Calculated properties

Compound & Symmetry & Theory & Remark & E_form [eV atom⁻¹] & measured \\
\hline
LiCl & I4/mmm & rev-vdW-DF2 & - & -1.94 & LiCl (cubic, Fm-3m): formation enthalpy = -408.8 kJ/mol, or -2.118 eV/atom (298 K) \\
GaAlBi2 & P3m1 & WC & - & 0.09 & - \\
RuFeCoSi & F-43m & DFT-LDA & - & -0.33 & - \\
HfSn3O8 & R-3m & DFT (PBE) & - & -1.86 & - \\
CdPb6Se2Te5 & R3m & MACE-MPA-0 (machine-learned potential) & - & -0.32 & - \\
In6P5As & C222 & DFT-LDA & doubtful: it includes the strain energy of another functional's geometry & -0.21 & - \\
CsRbPb2Br6 & P4/mmm & PET-MAD-S 1.6 (machine-learned potential) & - & -1.56 & - \\
Hf2Zr4C3N3 & Cm & MACE-MPA-0 (machine-learned potential) & - & -1.42 & - \\
Ca2TiMnO6 & P4/mmm & DFT (PBE) & not the ground state; doubtful: it includes the strain energy of another functional's geometry & -2.61 & - \\
Y2CrNi5 & R3m & DFT (PBE) & - & -0.26 & - \\
ZrPtS4 & P2/m & DFT-LDA & doubtful: it includes the strain energy of another functional's geometry & -0.96 & - \\
half-Heusler HfPtGe & - & rSCAN & - & -1.07 & - \\
Zn4Te2SSe & P1 & PBE+D4 & doubtful: it includes the strain energy of another functional's geometry & -0.63 & - \\
Ga2Al3P3As2 & Imm2 & DFT-LDA & doubtful: it includes the strain energy of another functional's geometry & -0.46 & - \\
Ge2SSe & Pmn21 & PET-MAD-S 1.6 (machine-learned potential) & doubtful: it includes the strain energy of another functional's geometry & -0.21 & - \\
AuFe & R-3m & DFT (PBEsol) & - & 0.27 & - \\